Ir(111)-(2×2)-O (θ = 1/4, fcc sites), surface Ir atom (bonded to O and 9 Ir, and to O of the adsorbate; 1.1 Å below the adsorbate-free surface's top heavy atom) beside intact adsorbed RuO4, surface coverage 0.98 nm⁻² by PBEsol ΔSCF on r2SCAN+rVV10 geometries (remark: its lab check passed, but had no case like this; a bond of the surface opens) => core-level Ir 4f7/2 binding energy (from the Fermi level, calibrated to one measured line) 61.04 eV, core-level Ir 4f7/2 binding-energy shift (relative to the substrate's own line) 0.23 eV